Calculated properties

With r2SCAN+rVV10, we obtain for a single Cu atom on freestanding graphene with a four-atom vacancy (one C atom and its three neighbours missing) (adsorption site, 68-atom periodic sheet) a work function of the atom-bearing side of 4.58 eV.

With RPBE on rescaled r2SCAN geometries, we obtain for a free-standing 1.86 nm thick (111) film of copper (No. 225) (9-atomic-layer slab, ordered F adsorption on the top side at a coverage of 9 × 10¹⁴ atoms/cm²) (remark: this method missed its lab check on elements' work functions) a work function Φ averaged over both faces of 5.53 eV.

Calculations on an adlayer of ScCp on Sc/Si-terminated ScSi(010) (axes c < a < b) (slab area 1.6 × 10⁻¹⁴ cm² per cell) with rev-vdW-DF2 yield a Φ at 0.6 adsorbates per nm² of 3.01 eV, an average QTAIM (Bader) charge per adsorbate at 0.6 nm⁻² of 0.05 e, a Φ at 2.5 adsorbates per nm² of 3.28 eV, a Φ at 3.1 adsorbates per nm² of 3.15 eV, a Φ at 3.8 adsorbates per nm² of 2.88 eV and a Φ at 4.4 adsorbates per nm² of 3.11 eV.

Calculations on an adlayer of OH on Mo(111) (1.2 nm² cell) with rev-vdW-DF2 (remark: at best metastable in rev-vdW-DF2) yield a Φ at 13.3 adsorbates per nm² of 3.95 eV and an average QTAIM (Bader) charge per adsorbate at 13.3 nm⁻² of -0.59 e.

With RPBE//r2SCAN+rVV10, we obtain for Ag(111) + 3.5 I/nm² (adsorbed on the bare surface) (periodic surface cell, 0.86 nm² in area) (remark: r2SCAN+rVV10 missed its lab check on level shifts) a work function of 4.73 eV and a change in work function from the unmodified surface of 0.47 eV.

Calculations on a free-standing 0.94 nm thick (110) film of elemental tantalum (No. 229) (4-layer slab) with PBEsol on rescaled r2SCAN geometries (remark: this method missed its lab check on elements' work functions) yield a work function of 4.88 eV.

With RPBE on rescaled r2SCAN geometries, we obtain for a free-standing 0.66 nm thick (111) film of metallic rhodium (No. 225) (3-atomic-layer slab, ordered F adsorption on the top side at a coverage of 8 × 10¹⁴ atoms/cm²) (remark: this method missed its lab check on elements' work functions) a work function Φ averaged over both faces of 5.69 eV.

Calculations on C₂H₄(ads) on Ir(111) (slab area 1.03 × 10⁻¹⁴ cm² per cell) with rev-vdW-DF2 (remark: a forced packing, past saturation) yield a Φ at 7.8 adsorbates per nm² of 4.45 eV and an average QTAIM (Bader) charge per adsorbate at 7.8 nm⁻² of -0.20 e.

With rev-vdW-DF2, we obtain for an adlayer of atomic C on Si-terminated IrSi(011) (axes b < a < c) (1.57 nm² cell) (remark: the surface itself rearranges; at best metastable in rev-vdW-DF2) a Φ at 10.2 adsorbates per nm² of 4.54 eV, an average QTAIM (Bader) charge per adsorbate at 10.2 nm⁻² of -1.48 e, a Φ at 10.8 adsorbates per nm² of 4.70 eV, an average QTAIM (Bader) charge per adsorbate at 10.8 nm⁻² of -1.50 e, a Φ at 11.4 adsorbates per nm² of 4.60 eV and an average QTAIM (Bader) charge per adsorbate at 11.4 nm⁻² of -1.43 e.

With rev-vdW-DF2, we obtain for Al/Co-terminated CoAl(110) with additional Al adatoms on top (slab area 0.91 × 10⁻¹⁴ cm² per cell) a Φ at 1.1 adsorbates per nm² of 4.62 eV, an average QTAIM (Bader) charge per adsorbate at 1.1 nm⁻² of 0.82 e, a Φ at 4.4 adsorbates per nm² of 4.44 eV, an average QTAIM (Bader) charge per adsorbate at 4.4 nm⁻² of 0.72 e, a Φ at 6.6 adsorbates per nm² of 4.49 eV and an average QTAIM (Bader) charge per adsorbate at 6.6 nm⁻² of 0.69 e.

Calculations on an adlayer of TiCp on Si-terminated TiSi(210) (axes b < c < a) (0.97 nm² cell) with rev-vdW-DF2 (remark: the program warned about an electronic state) yield a Φ at 3.1 adsorbates per nm² of 3.80 eV and an average QTAIM (Bader) charge per adsorbate at 3.1 nm⁻² of 0.50 e.

With rev-vdW-DF2, we obtain for an adlayer of Cp on Si-terminated tetragonal WSi2(112) (1.24 nm² cell) a Φ at 3.2 adsorbates per nm² of 4.46 eV, an average QTAIM (Bader) charge per adsorbate at 3.2 nm⁻² of -0.60 e, a Φ at 4.0 adsorbates per nm² of 4.50 eV, an average QTAIM (Bader) charge per adsorbate at 4.0 nm⁻² of -0.62 e, a Φ at 4.8 adsorbates per nm² of 4.38 eV and an average QTAIM (Bader) charge per adsorbate at 4.8 nm⁻² of -0.62 e.

With rev-vdW-DF2, we obtain for CHC(ads) on Pt(111) (slab area 1.29 × 10⁻¹⁴ cm² per cell) (remark: the surface itself rearranges) a Φ at 6.2 adsorbates per nm² of 4.16 eV and an average QTAIM (Bader) charge per adsorbate at 6.2 nm⁻² of -0.30 e.

Calculations on pseudomorphic Fe on Ag(110) (3 monolayers) with r2SCAN+rVV10 (remark: two layers have merged into one denser, buckled layer) yield a work function of 4.31 eV, a d_min(first layer–Ag_sub) of 2.72 Å, a mean Bader charge per first-layer atom of 0.19 e, a magnitude of the Hirshfeld spin population N↑ − N↓ per atom in the top layer of 3.10 μ_B and a d-band center (ε_d) of the topmost layer relative to E_F of -1.25 eV.

With rev-vdW-DF2, we obtain for an adlayer of atomic P on Co/Si-terminated CoSi2(110) (1.21 nm² cell) (remark: the surface itself rearranges) a Φ at 16.5 adsorbates per nm² of 4.82 eV and an average QTAIM (Bader) charge per adsorbate at 16.5 nm⁻² of -0.20 e.

Calculations on an inhibitor layer of 2,2,6,6-tetramethyl-3,5-heptanedione (enol) (bound by Hthd → C11H19O2* + ½ H2) on clean ruthenium (0001) surface (lateral cell area 1.57 nm², 0.6 molecules per square nanometre) with r2SCAN+rVV10 yield a work function of 4.14 eV.

Calculations on pseudomorphic Co on bare θ-TaN(0001), ending in Ta (3 monolayers) with r2SCAN+rVV10 (remark: the slab's magnetism may be an artefact) yield a work function of 4.16 eV, a d_min(first layer–Ta_sub) of 2.66 Å, a mean Bader charge per first-layer atom of -0.30 e, a magnitude of the Hirshfeld spin population N↑ − N↓ per atom in the top layer of 2.16 μ_B and a d-band center (ε_d) of the topmost layer relative to E_F of -1.96 eV.

Calculations on a free-standing 0.77 nm diameter [001] nanowire of moly disilicide (No. 139) (27 atoms/cell, cell formula Mo₉Si₁₈) with RPBE on rescaled r2SCAN geometries (remark: this method missed its lab check on elements' work functions) yield a work function of 4.32 eV.

With RPBE on rescaled r2SCAN geometries, we obtain for a free-standing 0.61 nm thick (111) film of titanium(III) nitride (No. 225) (5-layer slab, Ti-terminated on both sides) (remark: this method missed its lab check on elements' work functions) a work function of 4.31 eV.

With r2SCAN+rVV10, we obtain for single gold atom on free-standing graphene with a C monovacancy under a 6% biaxial tensile strain (adsorption site, 71-atom periodic sheet) a work function of the atom-bearing side of 4.51 eV.

With r2SCAN+rVV10, we obtain for pseudomorphic Ru on Pd(110) (3 monolayers) (remark: the program warned about an electronic state; the slab's magnetism may be an artefact) a work function of 4.45 eV, a d_min(first layer–Pd_sub) of 2.73 Å, a mean Bader charge per first-layer atom of 0.17 e, a magnitude of the Hirshfeld spin population N↑ − N↓ per atom in the top layer of 0.59 μ_B and a d-band center (ε_d) of the topmost layer relative to E_F of -1.51 eV.

With r2SCAN+rVV10, we obtain for a fully strained (unrelaxed in-plane) epitaxial W layer on Fe(100) (3 monolayers) a work function of 4.74 eV, a d_min(first layer–Fe_sub) of 2.55 Å, a mean Bader charge per first-layer atom of 0.11 e, a magnitude of the Hirshfeld spin population N↑ − N↓ per atom in the top layer of 0.04 μ_B and a d-band center (ε_d) of the topmost layer relative to E_F of 0.08 eV.

Calculations on cubic TaN(100) + 10.4 O/nm² (adsorbed on the bare surface) (periodic surface cell, 0.77 nm² in area) with r2SCAN+rVV10 (remark: a rebuilt layer, which a real surface needn't reach; r2SCAN+rVV10's magnetism here may be an artefact; the slab may be too thin; the starting surface has a lower form) yield a work function of 5.13 eV and a change in work function from the unmodified surface of 2.01 eV.

With PBEsol on rescaled r2SCAN geometries, we obtain for a free-standing 0.63 nm thick (110) film of ruthenium monoaluminide (No. 221) (3-atomic-layer slab, ordered O adsorption on the top side at a coverage of 7.9 × 10¹⁴ atoms/cm²) (remark: this method missed its lab check on elements' work functions) a work function Φ averaged over both faces of 5.35 eV.

Calculations on a fully strained (unrelaxed in-plane) epitaxial Zn layer on Cu(110) (1 ML coverage) with r2SCAN+rVV10 yield a work function of 4.16 eV, a d_min(first layer–Cu_sub) of 2.49 Å, a mean Bader charge per first-layer atom of 0.13 e and a magnitude of the Hirshfeld spin population N↑ − N↓ per atom in the top layer of 0.00 μ_B.

With rev-vdW-DF2, we obtain for the (100) facet of HfN, Hf/N-terminated, with adsorbed NH₃ (slab area 1.03 × 10⁻¹⁴ cm² per cell) (remark: the program warned about an electronic state) a Φ at 3.9 adsorbates per nm² of 2.49 eV, an average QTAIM (Bader) charge per adsorbate at 3.9 nm⁻² of -0.11 e, a Φ at 4.9 adsorbates per nm² of 2.58 eV, an average QTAIM (Bader) charge per adsorbate at 4.9 nm⁻² of -0.17 e, a Φ at 5.8 adsorbates per nm² of 2.58 eV and an average QTAIM (Bader) charge per adsorbate at 5.8 nm⁻² of -0.16 e.

Calculations on Cp-covered Si-terminated NiSi₂(111) (slab area 1.54 × 10⁻¹⁴ cm² per cell) with rev-vdW-DF2 yield a Φ at 2.6 adsorbates per nm² of 4.07 eV, an average QTAIM (Bader) charge per adsorbate at 2.6 nm⁻² of -1.32 e, a Φ at 3.9 adsorbates per nm² of 4.36 eV, an average QTAIM (Bader) charge per adsorbate at 3.9 nm⁻² of -0.61 e, a Φ at 5.2 adsorbates per nm² of 4.28 eV and an average QTAIM (Bader) charge per adsorbate at 5.2 nm⁻² of -0.60 e.

With PBEsol on rescaled r2SCAN geometries, we obtain for a free-standing 1.07 nm thick (001) film of titanium disilicide (No. 70) (slab of 5 atomic planes plus an ordered array of 5.1 oxygen adatoms per nm² on the upper face, indexed with a shortest and c longest) (remark: this method missed its lab check on elements' work functions) a work function Φ averaged over both faces of 3.86 eV.

Calculations on a free-standing 0.67 nm thick (110) film of wolfram (No. 229) (3-atomic-layer slab, ordered N adsorption on the top side at a coverage of 7 × 10¹⁴ atoms/cm²) with r²SCAN (remark: this method missed its lab check on elements' work functions) yield a work function Φ averaged over both faces of 5.31 eV.

Calculations on one Sc atom on suspended single-layer 1H-NbS₂ with two vertically aligned S vacancies, one per face (adsorption site, 46-atom periodic sheet) with rev-vdW-DF2 yield a work function of the atom-bearing side of 5.31 eV.

With rev-vdW-DF2, we obtain for an adlayer of atomic Br on Al-terminated Al3Ta(110) (1.4 nm² cell) a Φ at 0.7 adsorbates per nm² of 4.29 eV, an average QTAIM (Bader) charge per adsorbate at 0.7 nm⁻² of -0.81 e, a Φ at 2.9 adsorbates per nm² of 4.83 eV, an average QTAIM (Bader) charge per adsorbate at 2.9 nm⁻² of -0.80 e, a Φ at 4.3 adsorbates per nm² of 5.02 eV and an average QTAIM (Bader) charge per adsorbate at 4.3 nm⁻² of -0.79 e.

With rev-vdW-DF2, we obtain for an adlayer of NH2 on Ru/Si-terminated CsCl-type RuSi(110) (0.97 nm² cell) a Φ at 1.0 adsorbates per nm² of 4.58 eV, an average QTAIM (Bader) charge per adsorbate at 1.0 nm⁻² of -0.63 e, a Φ at 4.1 adsorbates per nm² of 3.30 eV, an average QTAIM (Bader) charge per adsorbate at 4.1 nm⁻² of -0.66 e, a Φ at 6.2 adsorbates per nm² of 2.92 eV and an average QTAIM (Bader) charge per adsorbate at 6.2 nm⁻² of -0.68 e.